Simulation summary

diamond cubic Si (Fd-3m), interstitial As, charge 0, spin 1/2, about Cs symmetry, nucleus: Si with 4 Si at 2.31 to 2.36 Å, 3.77 Å from the atom with the most spin, mean of 2 alike | DD-PBE0 on HSE06 geometries | net spin on the atom (in its Voronoi cell) 0.019 electrons
m-HfO₂, O vacancy, charge -1, spin 1/2, on the O site with 4 Hf at a mean 2.20 Å, about C1 symmetry, nucleus: Hf with 6 O at 2.05 to 2.25 Å, 3.39 Å from the atom with the most spin | r2SCAN on HSE06 geometries | net spin on the atom (in its Voronoi cell) 0.079 electrons
beta-Si₃N₄ (P6₃/m), Sb substitutional on N, charge +1, spin 1/2, on the N site with 3 Si at a mean 1.74 Å, about Cs symmetry, nucleus: Si with 4 N at 1.70 to 1.84 Å, 4.99 Å from the atom with the most spin | HSE06 (remark: this charge is never the stable one) | net spin on the atom (in its Voronoi cell) 0.005 electrons | net s spin on the atom (in its PAW sphere) 0.001 electrons | net p spin on the atom (in its PAW sphere) 0.002 electrons | net d spin on the atom (in its PAW sphere) 0.001 electrons
alpha-quartz SiO₂, Al substitutional on Si, charge 0, spin 1/2, about C1 symmetry, nucleus: Si with 4 O at 1.59 to 1.67 Å, 1.67 Å from the atom with the most spin | DD-PBE0 on HSE06 geometries (remark: HSE06, which gave the structure, may spread the hole too far) | net spin on the atom (in its Voronoi cell) -0.009 electrons
zinc-blende Si₀.₅Ge₀.₅, Si vacancy neighboring a Ge vacancy, an ordered alloy, charge -3, spin 1/2, about C1 symmetry, nucleus: Ge with 3 Si at 2.42 to 2.45 Å, 3.41 Å from the atom with the most spin | r2SCAN on HSE06 geometries (remark: sensitive to the k-mesh) | net spin on the atom (in its Voronoi cell) 0.126 electrons
4H-SiC (P6₃mc), Ti in an interstitial position, 4H polytype, charge 0, spin 1, about Cs symmetry, nucleus: Si with 4 C at 1.87 to 1.98 Å and 1 Ti at 2.40 Å, 2.4 Å from the atom with the most spin | r2SCAN on HSE06 geometries (remark: the ground state is unsure) | net spin on the atom (in its Voronoi cell) 0.046 electrons
orthorhombic Si₂N₂O (Cmc2₁), O vacancy neighboring an O vacancy, charge -1, spin 1/2, about Cs symmetry, nucleus: Si with 3 N at 1.76 to 1.80 Å and 1 Si at 2.44 Å, 2.85 Å from the atom with the most spin, mean of 2 alike | HSE06 | net spin on the atom (in its Voronoi cell) 0.152 electrons | net s spin on the atom (in its PAW sphere) 0.002 electrons | net p spin on the atom (in its PAW sphere) 0.019 electrons | net d spin on the atom (in its PAW sphere) 0.018 electrons